formula	space group	case	functional	remark	result	lab value
tetragonal CaMo2Ge2C	P4/mmm	-	DFT (LDA)	-	density of electronic states g(E) within roughly 0.4 eV on either side of the Fermi level 0.506 states/eV per atom	-
trigonal GeSeTe	P3m1	2D form, number of layers: 2	rev-vdW-DF2	doubtful	vacuum work function 5.31 eV	-
monoclinic Ba8AuIn2	C2/m	-	vdW-DF2	-	density of electronic states g(E) within roughly 0.4 eV on either side of the Fermi level 0.979 states/eV per atom	-
MgPb7S8	C2/m	-	DFT-r2SCAN	-	average distance from S to its 6 nearest neighbors 2.952 angstrom	-
trigonal ZrTi2Te6	P-31m	substitutional Mo impurity at the Ti site, site fraction 1/6	DFT (LDA)	doubtful: it includes the strain energy of another functional's geometry	energy of substitution 2.11 eV	-
Pt3Au2	P-3m1	neutral Pt vacancy (next to 6 Au and 6 Pt), 35-atom cell	DFT-r2SCAN	-	average outward displacement of the defect's nearest neighbors -0.046 angstrom; largest displacement of a host atom 0.085 angstrom	-
UPS	P4/nmm	-	DFT-r2SCAN	-	density of electronic states g(E) within roughly 0.4 eV on either side of the Fermi level 0.832 states/eV per atom; spin polarisation of the electronic states near the Fermi level 79.25 %; highest spin moment of any atom 2.419 Bohr magnetons	ordered moment = 1.6 μB (ZrSiS type, for U)
tetragonal CrRh (1 1 0)	P4/mmm	9.2 Å slab	DFT-HSE06	doubtful: it includes the strain energy of another functional's geometry	surface energy γ -1.40 J/m2	-
cubic Sr3AlO	Pm-3m	-	DFT-r2SCAN	-	K_0 43 GPa	-
monoclinic Rh4NiZn	C2/m	-	PET-OMat-S (machine-learned potential)	-	volume per atom 13.5 Å³ per atom	-
monoclinic Ta3TiC3Si (0 1 0)	Cm	6.1 Å slab	DFT-HSE06	doubtful: it includes the strain energy of another functional's geometry	surface energy γ 2.68 J/m2	-
orthorhombic Ti6CoCu5 (0 1 0)	Cmm2	6.5 Å slab	DFT-HSE06	-	vacuum work function 4.31 eV	-